Computed values

transition-state theory on PBEsol with r²SCAN+rVV10's prefactor run on a single Ag adatom on Pt(111) under 1.5% of biaxial compression (remark: not checked against measurements; only a scale, as the barrier is under 3 kT) finished: rate per path of hopping in the easiest direction (250 °C) = 1.1e+11 s⁻¹, rate per path of hopping in the easiest direction (400 °C) = 1.9e+11 s⁻¹